DFT results

compound  system  functional  remark  result
α-cristobalite SiO2(101) with a surface Si-H density of 4.9 nm⁻²  reaction Si-H* + RuO4 → Si-(RuO4·H)*, 1.63 nm² cell  r²SCAN+rVV10  -  Bader charge of the reacting Si atom at the transition state 3.18 e; Bader charge of the reacting H atom at the transition state -0.40 e
amorphous HfO2 with 6.7 OH per nm²  tetrakis(dimethylamido)hafnium adsorbed on a full inhibitor layer of octylphosphonic acid (bound by OctPO3H2 + OH* → PC8H17O3* + H* + H2O; 5.0 per nm²), less one molecule per cell,, 1.19 nm² cell  transition-state theory on r²SCAN+rVV10  not checked against measurements; one patch of a glass that a learned potential made; the reference layer relaxed to a lower form; with estimated vibrations  log10 of the rate constant for non-dissociative desorption in s⁻¹ at 150 °C 11.7